With HISS, we obtain for the (010) face of BaCF [C2/m] (8.7 Å thick film) an E_vac − E_VBM of 5.39 eV.
Calculations on substitutional In on the Zr site (6-fold site) in hexagonal ZrO (1 of 18 replaced) with SOGGA (remark: doubtful: it includes the strain energy of another functional's geometry) yield an energy of substitution of 4.04 eV.
Calculations on the (100) face of Ba2LaRh [P4/nmm] (10.2 Å thick film) with PBEsol yield a WF of 2.49 eV.
Calculations on the (100) surface of BaY2NiO5 [Immm] (7.5 Å film) with r²SCAN+rVV10 (remark: not the ground state) yield an E_vac − E_VBM of 3.81 eV.
Calculations on Si substituting for Ge in Ni5SnGe [P4/mmm] (1 in 4) with HSE06 yield an energy of substitution of -0.70 eV.
With HSE06, we obtain for HgSrO2 [R-3m] a hole effective mass m_h* harmonically averaged over directions of 1.230 m_0.
Calculations on Te substituting for S (site 2 of 4) in Zr2TiSnS8 [P2/m] (1 in 16) with r²SCAN+D3(BJ) yield an energy of substitution of 1.39 eV.
With PBEsol, we obtain for substitutional Pt on the vanadium site in MgV2O4 [I41/amd] (1 of 8 replaced) (remark: doubtful: the cell isn't fully relaxed) an electronic density of states near the Fermi level (within about 0.4 eV) of 0.583 states/eV per atom, a spin polarization near the Fermi level of -3.64 %, a total spin moment m_s of the cell of 1.441 Bohr magnetons and a maximum atom-resolved spin moment of 1.552 Bohr magnetons.
Calculations on ScNbSi [P4/nmm] with r²SCAN+rVV10 yield an electronic density of states near the Fermi level (within about 0.2 eV) of 0.924 states/eV per atom.
Calculations on the (0001) face of Mg2Ga [P63/mmc] (14.4 Å thick film) with vdW-DF2 yield an electronic density of states near the Fermi level (within about 0.2 eV) of 0.434 states/eV per atom.
With r2SCAN, we obtain for the (0001) surface of Ni3In [P63/mmc] (10.4 Å film) an electronic density of states near the Fermi level (within about 0.2 eV) of 0.895 states/eV per atom, a spin polarization near the Fermi level of -59.12 % and a maximum atom-resolved spin moment of 0.530 Bohr magnetons.
With LDA, we obtain for beta′-MoO3 [P21/c] (remark: doubtful: it includes the strain energy of another functional's geometry) a heat of formation of -2.36 eV/atom. As measured, MoO3 (Pnma) has a formation enthalpy of -2 eV/atom (298 K).
Calculations on K2FeGeTe4 [I-42m] with HSE06 yield a computed maximum gap around the Fermi energy of 0.378 eV, a computed ε(lowest unoccupied) − ε(highest occupied) of 0.378 eV and a maximum atom-resolved spin moment of 3.574 Bohr magnetons.
Calculations on a neutral Ir-on-La antisite in La3IrNi2Sn3 [P31m] (27-atom host supercell, chemical potentials taken from the elemental phases) with r²SCAN+SOC (remark: doubtful: it includes the strain energy of another functional's geometry) yield a formation enthalpy of 3.47 eV.
With PBEsol, we obtain for the (100) face of MoCoNi2 [I4/mmm] (7.0 Å thick film) a computed energy gap of 0.00 eV.
With rVV10, we obtain for a neutral B vacancy defect in HgB2C8N8 [P-3m1] (38-atom supercell) a computed maximum gap around the Fermi energy of 2.194 eV.
With DSH, we obtain for Lu3AlO6 [R-3] a computed maximum gap around the Fermi energy of 7.629 eV and a computed ε(lowest unoccupied) − ε(highest occupied) of 7.629 eV.
Calculations on the (100) face of MgZrRh [Pnma] (11.1 Å thick film) with HSE06 yield a WF of 3.64 eV.
Calculations on Rh substituting for Co in C15 TaCo2 [Fd-3m] (1 in 16) with r2SCAN yield an energy of substitution of -0.21 eV.
Calculations on Au substituting for Pt in a sheet of PtPdTe3S (1 in 4) with rVV10 yield an energy of substitution of 1.15 eV.
Calculations on substitutional Br on the Se site (site 3 of 3) in ordered InSe0.75S0.25 [P3m1] (x_Br = 8.33%) with HSE06 (remark: doubtful) yield a computed maximum gap around the Fermi energy of 1.040 eV, a total spin moment m_s of the cell of 0.000 Bohr magnetons and a maximum atom-resolved spin moment of 0.000 Bohr magnetons.
Calculations on the (11-20) surface of YAu2In [P63/mmc] (9.4 Å film) with r2SCAN yield a mean NN distance of 2.873 Å, a separation of the film's two opposite outermost atomic planes of 7.627 Å and a minimum nearest-neighbour distance of 2.816 Å.
With PBEsol, we obtain for NbV2Mo [P4/mmm] a mean atomic volume of 14.6 A^3/atom.
Calculations on a (100) film of HfAgZn (about 8 Å thick (on the ordered crystal's own axes)) with r2SCAN yield a WF of 3.83 eV.
With PBEsol, we obtain for substitutional F on the O site in ilmenite-type NiTiO3 (1 of 24 replaced) (remark: not the ground state) an energy of substitution of -0.28 eV.
With HISS, we obtain for the (100) face of ZnIn2GeN4 [I-42m] (7.1 Å thick film) (remark: doubtful: it includes the strain energy of another functional's geometry) a surface formation energy of 2.89 J/m².
Calculations on the (11-20) face of Ru2PtNi [R3m] (4.0 Å thick film) with PBEsol yield an electronic density of states near the Fermi level (within about 0.2 eV) of 1.573 states/eV per atom.
Calculations on a (101) film of AuCu8 (about 10 Å thick ({311} on the underlying cubic axes), with Ag for the outermost Cu) with PBEsol yield a WF of 4.25 eV.
Calculations on MgIn2GeN4 [I-42m] with r2SCAN yield an a-axis lattice constant of 4.839 Å and a lattice parameter c of 9.291 Å.
Calculations on the (100) face of BaSr2CaSb2O [I4mm] (4.9 Å thick film) with PBEsol yield a surface formation energy of 0.54 J/m².
With PBEsol, we obtain for the (11-20) surface of Rh3Co4 [R3m] (5.2 Å film) a mean NN distance of 2.400 Å, a separation of the film's two opposite outermost atomic planes of 3.869 Å and a minimum nearest-neighbour distance of 2.300 Å.
With HSE06, we obtain for Au substituting for Pb in galena (PbS) [Fm-3m] (1 in 16) a computed maximum gap around the Fermi energy of 0.877 eV and a computed ε(lowest unoccupied) − ε(highest occupied) of 0.000 eV. When undoped PbS (galena, Fm-3m) is measured, the band gap is 0.4 eV.